1. one Al atom on a free-standing 1H-MoSe2 sheet with a MoSe3 vacancy complex cut from the top side, three Se neighbours of the missing Mo being absent, at the top of the penetration barrier: r2SCAN+rVV10 height above the mid-plane of the sheet -1.07 Å, q_Bader(Al) 1.66 e, site-projected moment of Al (Hirshfeld scheme) 0.05 μ_B, total magnetisation 1 μ_B, nearest-neighbor Al–Se distance 2.40 Å, nearest-neighbor Al–Mo distance 2.68 Å
2. single Ag atom on freestanding 1T-SnS2 monolayer with one S vacancy in the top S layer, relaxed adsorption geometry, approach from above: r2SCAN+rVV10 (remark: this method missed its lab check) height above the mid-plane of the sheet 1.77 Å
3. single Sb atom on freestanding 1T-PtS2 monolayer with one S vacancy in the top S layer, relaxed adsorption geometry, approach from above: r2SCAN+rVV10 (remark: this method missed its lab check) height above the mid-plane of the sheet 1.68 Å
4. one Co atom on free-standing monolayer 1H-WSe2 with two neighbouring Se vacancies in the upper face, where it lands from above: r2SCAN+rVV10 (remark: this method missed its lab check) height above the mid-plane of the sheet 1.39 Å
5. one Cr atom on free-standing monolayer 1H-WSe2 with a vacancy of one W and three of its Se neighbours (cut from the upper face), where it lands from above: r2SCAN+rVV10 (remark: this method missed its lab check) height above the mid-plane of the sheet -0.06 Å
6. one Sb atom on free-standing monolayer 1H-MoTe2 with one Te vacancy in the upper face, where it lands from below: r2SCAN+rVV10 (remark: this method missed its lab check) height above the mid-plane of the sheet -4.43 Å
7. single Na atom on unsupported 1H-phase WSe2 monolayer with one W atom removed, most stable binding configuration: r2SCAN+rVV10 height above the mid-plane of the sheet 0.00 Å, q_Bader(Na) 0.81 e, site-projected moment of Na (Hirshfeld scheme) 0.01 μ_B, total magnetisation 1 μ_B, nearest-neighbor Na–Se distance 2.69 Å, nearest-neighbor Na–W distance 3.39 Å
8. single Nb atom on freestanding 1T-HfSe2 monolayer with one Se vacancy in the top Se layer, adatom site after deposition from below: r2SCAN+rVV10 (remark: this method missed its lab check) height above the mid-plane of the sheet -2.04 Å
9. single W atom on freestanding monolayer h-BN with one N vacancy, at the top of the penetration barrier: r2SCAN+rVV10 height above the mid-plane of the sheet 0.62 Å, q_Bader(W) 0.97 e, site-projected moment of W (Hirshfeld scheme) 1.16 μ_B, total magnetisation 1 μ_B, nearest-neighbor W–B distance 1.94 Å, nearest-neighbor W–N distance 1.96 Å
10. one Nb atom on a free-standing 1H-WS2 sheet with a WS3 vacancy complex cut from the top side, three S neighbours of the missing W being absent, relaxed adsorption geometry, approach from above: r2SCAN+rVV10 (remark: this method missed its lab check) height above the mid-plane of the sheet 0.33 Å
11. single Ni atom on suspended h-BN monolayer containing one Stone-Wales (5-7-7-5) defect, adatom site after deposition from below: r2SCAN+rVV10 (remark: this method missed its lab check; the atom heals the defect) height above the mid-plane of the sheet -1.99 Å
12. one cobalt atom on an unsupported GaSe monolayer with one selenium vacancy on the upper side, adatom site after deposition from below: r2SCAN+rVV10 (remark: this method missed its lab check) height above the mid-plane of the sheet -2.29 Å
13. Y adatom on a free-standing 1H-WS2 monolayer with a nearest-neighbour S divacancy in the top layer, adatom site after deposition from below: r2SCAN+rVV10 (remark: this method missed its lab check) height above the mid-plane of the sheet -3.18 Å
14. one iron atom on an unsupported GaS monolayer with one sulfur vacancy on the upper side, adatom site after deposition from below: r2SCAN+rVV10 (remark: this method missed its lab check) height above the mid-plane of the sheet -3.27 Å
15. Au adatom on free-standing 1L 1H-WS2 with one top-face S atom exchanged for O, adatom site after deposition from below: r2SCAN+rVV10 (remark: this method missed its lab check) height above the mid-plane of the sheet -3.86 Å
16. In adatom on free-standing 1L 1H-WSe2 with one top-face Se atom exchanged for O, at the top of the penetration barrier: r2SCAN+rVV10 height above the mid-plane of the sheet -1.12 Å, q_Bader(In) 0.72 e, site-projected moment of In (Hirshfeld scheme) 0.07 μ_B, total magnetisation 1 μ_B, nearest-neighbor In–Se distance 2.38 Å, nearest-neighbor In–W distance 2.60 Å
17. Li adatom on a free-standing 1H-WSe2 monolayer with a nearest-neighbour Se divacancy in the top layer, adatom site after deposition from below: r2SCAN+rVV10 (remark: this method missed its lab check) height above the mid-plane of the sheet -3.18 Å
18. single Cr atom on suspended single-layer 1H-MoTe2 with one V_Te in the top face, at the top of the penetration barrier: r2SCAN+rVV10 height above the mid-plane of the sheet -1.53 Å, q_Bader(Cr) 0.53 e, site-projected moment of Cr (Hirshfeld scheme) 3.37 μ_B, total magnetisation 4 μ_B, nearest-neighbor Cr–Te distance 2.46 Å, nearest-neighbor Cr–Mo distance 2.60 Å
19. single Ag atom on suspended single-layer 1H-WS2 with one V_S in the top face, adatom site after deposition from below: r2SCAN+rVV10 (remark: this method missed its lab check) height above the mid-plane of the sheet -3.44 Å
20. single Li atom on freestanding 1T-PtS2 monolayer with one S vacancy in the top S layer, adatom site after deposition from below: r2SCAN+rVV10 (remark: this method missed its lab check) height above the mid-plane of the sheet -2.56 Å
21. single Ga atom on suspended single-layer 1H-MoS2 with one V_S in the top face, adatom site after deposition from below: r2SCAN+rVV10 (remark: this method missed its lab check) height above the mid-plane of the sheet -3.41 Å
22. Mn adatom on free-standing 1L 1H-TaS2 with one top-face S atom exchanged for O, adatom site after deposition from below: rev-vdW-DF2 (remark: the same calculation in r2SCAN+rVV10 missed its lab check) height above the mid-plane of the sheet -2.20 Å
23. single Ca atom on suspended single-layer 1H-WS2 with one V_S in the top face, adatom site after deposition from below: r2SCAN+rVV10 (remark: this method missed its lab check) height above the mid-plane of the sheet -3.37 Å
24. Ni adatom on a free-standing 1H-WSe2 monolayer with a nearest-neighbour Se divacancy in the top layer, at the top of the penetration barrier: r2SCAN+rVV10 height above the mid-plane of the sheet -0.52 Å, q_Bader(Ni) -0.03 e, site-projected moment of Ni (Hirshfeld scheme) 0.22 μ_B, total magnetisation 0 μ_B, nearest-neighbor Ni–Se distance 2.24 Å, nearest-neighbor Ni–W distance 2.31 Å
25. Re adatom on a free-standing 1H-MoS2 monolayer with a nearest-neighbour S divacancy in the top layer, adatom site after deposition from below: r2SCAN+rVV10 (remark: this method missed its lab check) height above the mid-plane of the sheet -2.92 Å
26. one Ti atom on a free-standing h-BN sheet, one layer thick, with a 21.8° grain boundary built from 5-7 dislocation cores with N-N bonds, adatom site after deposition from below: r2SCAN+rVV10 (remark: this method missed its lab check) height above the mid-plane of the sheet -2.11 Å
27. single Sc atom on suspended single-layer 1H-TaS2 with one V_S in the top face, adatom site after deposition from below: rev-vdW-DF2 (remark: the same calculation in r2SCAN+rVV10 missed its lab check) height above the mid-plane of the sheet -2.68 Å
28. V adatom on a free-standing 1H-MoS2 monolayer with a nearest-neighbour S divacancy in the top layer, at the top of the penetration barrier: r2SCAN+rVV10 height above the mid-plane of the sheet 0.56 Å, q_Bader(V) 0.89 e, site-projected moment of V (Hirshfeld scheme) 0.07 μ_B, total magnetisation 1 μ_B, nearest-neighbor V–Mo distance 2.15 Å, nearest-neighbor V–S distance 2.36 Å
29. one Mn atom on free-standing monolayer 1T-HfS2 with one S vacancy in the upper face, where it lands from below: r2SCAN+rVV10 (remark: this method missed its lab check) height above the mid-plane of the sheet -1.77 Å
30. Au adatom on monolayer 1H-MoS2 (free-standing, one S vacancy in the upper face) under 2% biaxial tension, adatom site after deposition from below: r2SCAN+rVV10 (remark: this method missed its lab check) height above the mid-plane of the sheet -3.68 Å
31. one Ca atom on free-standing monolayer 1H-MoS2 with two neighbouring S vacancies in the upper face, where it lands from below: r2SCAN+rVV10 (remark: this method missed its lab check) height above the mid-plane of the sheet -3.25 Å
32. Fe adatom on free-standing 1L 1H-TaS2 with one top-face S atom exchanged for O, relaxed adsorption geometry, approach from above: rev-vdW-DF2 (remark: the same calculation in r2SCAN+rVV10 missed its lab check) height above the mid-plane of the sheet 1.98 Å